| Crystal | Space group | System | Method | Result |
|---|---|---|---|---|
| monoclinic ordered Hf0.5Ti0.5N | C2/m | tungsten at the hafnium position, 12.5% W-doped | PBE | DOS within ~0.4 eV of EF 0.384 states/eV per atom |
| CrMnB2 | Amm2 | neutral Mn-on-Cr antisite, 24-atom cell | PBEsol | DOS within ~0.4 eV of EF 0.765 states/eV per atom; spin polarization near EF 24.02 %; net magnetic moment of the simulation cell (spin only) 11.46 Bohr magnetons; largest on-site spin moment 1.571 Bohr magnetons |
| tetragonal Mg2AgAu | P4/mmm | - | PBEsol | DOS within ~0.4 eV of EF 0.287 states/eV per atom |
| monoclinic Ni3PdSi4 | Pm | indium at the silicon position (site 4 of 4), 25% In-doped | PBE | DOS within ~0.4 eV of EF 0.315 states/eV per atom |
| rhombohedral Nb2WCo9 | R3m | - | PBEsol | DOS within ~0.4 eV of EF 0.973 states/eV per atom |
| hexagonal SrCuP | P6_3/mmc | - | LDA | DOS within ~0.4 eV of EF 0.152 states/eV per atom |
| tetragonal Ta2Si | I4/mcm | arsenic at the silicon position, 1 out of 8 | r2SCAN | DOS within ~0.4 eV of EF 0.550 states/eV per atom |
| tetragonal Ca2SnGe2 | P4/mbm | antimony at the germanium position, 25% Sb-doped | r2SCAN | DOS within ~0.4 eV of EF 0.302 states/eV per atom |